Simulation summary

* orthorhombic ScMg2Sn3 (Cmmm): DFT (r2SCAN) perceptual lightness L* 83, CIE a* 3, CIE 1976 b* coordinate -1, chroma C* 3
* orthorhombic Zr6Rh5Pd (Immm): DFT (r2SCAN) perceptual lightness L* 70, CIE a* 10, CIE 1976 b* coordinate 10, chroma C* 14
* Fe2IrSi (Immm): DFT (r2SCAN) perceptual lightness L* 76, CIE a* 1, CIE 1976 b* coordinate 2, chroma C* 2
* rhombohedral In3Se4 (R-3m): r2SCAN+rVV10 perceptual lightness L* 60, CIE a* -3, CIE 1976 b* coordinate -8, chroma C* 8
* Sc2RuIn3 (P63/mmc): DFT (r2SCAN) perceptual lightness L* 78, CIE a* 0.00, CIE 1976 b* coordinate 2, chroma C* 2
* trigonal TaNbRu (P3m1): DFT (r2SCAN) perceptual lightness L* 85, CIE a* 0.00, CIE 1976 b* coordinate 2, chroma C* 2
* La3MgZn2 (P4/mmm): DFT (r2SCAN) perceptual lightness L* 82, CIE a* 0.00, CIE 1976 b* coordinate -1, chroma C* 1
* cubic AgNi5Te8 (F-43m): DFT (r2SCAN) perceptual lightness L* 77, CIE a* 4, CIE 1976 b* coordinate 4, chroma C* 5